Calculated properties

At the r2SCAN level, Cu2O4Ru [P-1] shows a magnetic moment per atom of 0.0 Bohr magnetons per atom. According to r2SCAN+rVV10, AgNiPS4 [P2_1/c] has a magnetic moment per atom of 0.0 Bohr magnetons per atom. At the r2SCAN level, TiFeAs2 [P-3m1] shows a magnetic moment per atom of 0.0 Bohr magnetons per atom. According to r2SCAN, BaMn3S4 [Cmc21] has a magnetic moment per atom of 0.0 Bohr magnetons per atom. At the r2SCAN+rVV10 level, AgAu2BiO [P4/nmm] shows a magnetic moment per atom of 0.0 Bohr magnetons per atom. According to r2SCAN+rVV10, AuScTe3 [P-1] has a magnetic moment per atom of 0.0 Bohr magnetons per atom. According to r2SCAN, GaO2Si [C2] has a magnetic moment per atom of 0.0 Bohr magnetons per atom. According to vdW-DF-cx, Be3F12O16SeTe8 [Pm] has a magnetic moment per atom of 0.0 Bohr magnetons per atom. At the r2SCAN level, LiO4Re [P4_2/mnm] shows a magnetic moment per atom of 0.0 Bohr magnetons per atom. At the r2SCAN level, Hf2GeO2 [I4/mmm] shows a magnetic moment per atom of 0.1 Bohr magnetons per atom. According to r2SCAN, O5Sc2Zn2 [Pca2_1] has a magnetic moment per atom of 0.0 Bohr magnetons per atom. According to r2SCAN, Ba2Se5Zn3 [Cmc2_1] has a magnetic moment per atom of 0.0 Bohr magnetons per atom. According to r2SCAN, Ga5Ni6Sc2 [Pm-3] has a magnetic moment per atom of 0.0 Bohr magnetons per atom. According to r2SCAN+rVV10, LaHfO2(AsO4) [Pc] has a magnetic moment per atom of 0.0 Bohr magnetons per atom. According to r2SCAN+rVV10, BiOS [P4/nmm] has a magnetic moment per atom of 0.0 Bohr magnetons per atom. According to r2SCAN, CsSi [I41/acd] has a magnetic moment per atom of 0.0 Bohr magnetons per atom. According to r2SCAN, LaN5Sr3W [C2/c] has a magnetic moment per atom of 0.0 Bohr magnetons per atom. According to vdW-DF3-opt2, Sb2Te3 [R-3m] has a magnetic moment per atom of 0.0 Bohr magnetons per atom. At the r2SCAN+U level, Li3Mn9O16 [C2] (remark: the magnetic order is undecided) shows a magnetic moment per atom of 0.9 Bohr magnetons per atom. According to r2SCAN, Ag2N2SeTeTh2 [P4/nmm] has a magnetic moment per atom of 0.0 Bohr magnetons per atom. According to r2SCAN, O8PSiYZr [I-4m2] has a magnetic moment per atom of 0.0 Bohr magnetons per atom. At the r2SCAN+rVV10 level, CaLa2Se6Zr [C2/c] shows a magnetic moment per atom of 0.0 Bohr magnetons per atom. According to r2SCAN+U, T′-La2CuO4 [I4/mmm] has a magnetic moment per atom of 0.0 Bohr magnetons per atom. At the r2SCAN level, Cu3LaO6 [P-1] shows a magnetic moment per atom of 0.0 Bohr magnetons per atom.